DFT results

## tetra-auricupride (AuCu), Li substitutional on Cu, 1 in 16
r2SCAN meta-GGA results
mean distance from the doped site to its 12 nearest neighbours: 2.749 Å
change in volume per atom: 0.044 %

## Co5Pt2Pd in I4/mmm, tetragonal, Ru substitutional on Co (next to 6 Co, 2 Pd and 4 Pt), 1 in 20
r2SCAN meta-GGA results
mean distance from the doped site to its 12 nearest neighbours: 2.657 Å

## BaSrMgTaO6 in F-43m, cubic, Zr substitutional on Sr, 1 in 4
r2SCAN meta-GGA results
remark: doubtful: the result may have an error that comes from the set-up or the analysis
mean distance from the doped site to its 12 nearest neighbours: 2.703 Å